U2Mo3Si4(001) (space group P2_1/c) (half a plane of Mo termination above U) was studied in r²SCAN, where its Mo magnetic moment (topmost sites, within atomic spheres) equals 0.16 μ_B and its U magnetic moment (topmost sites, within atomic spheres) equals 2.42 μ_B.